Computed values

Crystal; Symmetry; Functional; Shear modulus [GPa]; Young's modulus [GPa]; expt.
Al2MnSi; P6_3/mmc, hexagonal; r2SCAN meta-GGA; 85; 210; -
PtTi5Zn2; P-4m2, tetragonal; r2SCAN meta-GGA; 65; 168; -
ordered Ba0.75Sr0.25Al2; Pmm2, orthorhombic; r2SCAN meta-GGA; 34; 79; -
Cu4Sn4Zr3; I-42m, tetragonal; r2SCAN meta-GGA; 56; 141; -
barium magnesium fluoride; Cmc2_1, orthorhombic; r2SCAN+rVV10; 36; 90; shear modulus 33.18 GPa (orthorhombic, 293 K, Hill average of measured single-crystal constants, ultrasonic pulse)
Ir3O11Pb3; Pn-3, cubic; r2SCAN meta-GGA; 52; 138; -
As3BiCa4Sr12Te10; Pm, monoclinic; r2SCAN+rVV10; 21; 52; -
As8FeNi7VZr7; Pm, monoclinic; r2SCAN meta-GGA; 72; 188; -
Ge2K4PbSn; I-4, tetragonal; r2SCAN+rVV10; 11; 26; -
Os2Sc3Si3; Cmcm, orthorhombic; r2SCAN meta-GGA; 86; 215; -
LuHf2Ta4N8; Cmcm; r2SCAN meta-GGA; 194; 471; -
Ba5Br2Ga2In2Sn4; R-3m, rhombohedral; r2SCAN+rVV10; 19; 48; -
Tl3AsS3; R3m; r2SCAN+rVV10; 10; 26; -
PtSbAs; Pnma; r2SCAN meta-GGA; 47; 122; -
Br3InSn; Pnma, orthorhombic; r2SCAN meta-GGA; 7; 19; -
Ir3O14Tl5; R-3m, rhombohedral; r2SCAN meta-GGA; 70; 185; -
Gd7O20Ti5; P1, triclinic; r2SCAN meta-GGA; 64; 166; -
Hf5N5Zr; C2/m, monoclinic; r2SCAN meta-GGA; 142; 358; -
LuZrN2; Pmma; r2SCAN meta-GGA; 166; 398; -
Ti2GeO6; P321; r2SCAN meta-GGA; 108; 279; -
BaRh2Se4; Pmmn; r2SCAN+rVV10; 25; 66; -
Co2Cr3O12; Pbcn, orthorhombic; r2SCAN meta-GGA; 64; 154; -
ordered Mg0.75Cd0.25Sc2Se4; P-4m2, tetragonal; r2SCAN+rVV10; 22; 60; -
CsN2Sb; Pbca, orthorhombic; r2SCAN+rVV10; 31; 82; -